trigonal NiPd (P-3m1) by DFT (PBE) => unit cell dimension a 2.680 angstrom, unit cell dimension c 12.84 angstrom, density 10.29 g/cc, nearest-neighbor distance averaged over all atoms 2.555 angstrom